DFT results

yttrium-doped wurtzite Al0.75Sc0.25N (8.33% of cation sites), cell and ions relaxed to zero stress, single Al32Sc12Y4N48 SQS cell by DFT-LDA → piezoelectrically stiffened longitudinal sound velocity along the c axis 8.49 km s⁻¹